Compound; Symmetry; System; Functional; Result
Al4P3As; R3m; at 2 GPa; r²SCAN; computed electronic band gap 1.62 eV
Mg2CaNAs; #123; -; HSE06; "computed smallest direct gap 0.615 eV; optical transition energy (median) 4.557 eV"